First-principles data

Task: estimate the DFT-HSE06 result for a (11-20)-oriented ordered AlP0.4As0.4Sb0.2 surface (R3m, No. 160) (d_slab = 6.0 Å).
Answer: mean NN distance 2.402 angstrom, film thickness (nucleus to nucleus) 4.961 angstrom and shortest interatomic contact 2.314 angstrom

Q: What does DFT-r2SCAN give for V_Cs (q = 0) in cesium hexafluoroiridate(IV) (Fm-3m, No. 225) (calculated in a cell of 36 atoms) (remark: doubtful)?
A: The density of states within about 0.4 eV of the Fermi energy is 0.404 states/eV per atom and the spin polarization near the Fermi level is -71.27 %.

Task: estimate the OFR2 result for Sb_Ta in Ba3Ta4O12 (Im-3m, No. 229) (1 of 8 replaced) (remark: doubtful: it includes the strain energy of another functional's geometry).
Answer: substitutional energy 5.18 eV

Q: What does DFT-PBEsol give for a (1 0 0)-oriented IrCo5Ni surface (I4mm, No. 107) (d_slab = 6.3 Å)?
A: The total magnetic moment per atom is 1.36 Bohr magnetons per atom.

Q: What does DFT-HSE06 give for V_Ir (q = 0) (8-fold site) in Ir3InAl2 (P4/mmm, No. 123) (calculated in a cell of 24 atoms)?
A: The density of states within about 0.4 eV of the Fermi energy is 0.204 states/eV per atom.

Q: What does DFT-HSE06 give for V_O (q = 0) (next to 1 Al) in Sr4MoAlO8 (Cmmm, No. 65) (calculated in a cell of 28 atoms)?
A: The density of states within about 0.4 eV of the Fermi energy is 0.002 states/eV per atom and the net spin magnetization integrated over the cell is 4 Bohr magnetons.

Q: What does SevenNet-0 (machine-learned potential) give for Nb4CoIr3Pb4 (P-43m, No. 215)?
A: The arithmetic mean of the Voigt and Reuss shear moduli is 18.21 GPa, the Hill-averaged Young's modulus is 52.36 GPa, the highest phonon frequency at q = 0 for the cell used in the calculation is 182.6 cm⁻¹, the alloy formation enthalpy from the F-43m parent compounds NbIrPb and NbCoPb is 8.647 meV atom⁻¹, the VRH Poisson's ratio is 0.438 and the longitudinal sound velocity v_l (polycrystalline) is 3.655 km/s.

Task: estimate the BEEF-vdW result for TiTaCo2Al4 (Pmm2, No. 25).
Answer: density of states within about 0.4 eV of the Fermi energy 0.536 states/eV per atom